Computed values

spin-polarized r2SCAN+rVV10 on geometries relaxed without spin gives FE PbTiO3 (tetragonal, P4mm, (001) orientation) between the Ir-terminated faces of two IrAl(001) electrodes shorted together (16 cation planes thick, ending in TiO2 below and PbO above, CsCl-type IrAl strained to fit the film, abrupt single-domain model, at the top electrode) (remark: the same calculation in r2SCAN+rVV10 missed its lab check; the electrode is strained by up to 8.3%; carriers spilled into the film in r2SCAN+rVV10, so barriers and fields reflect a pinned band edge, not the interface; includes any change in the interface's bonding) a Φn(P away from electrode) − Φn(P toward electrode) of -0.11 eV.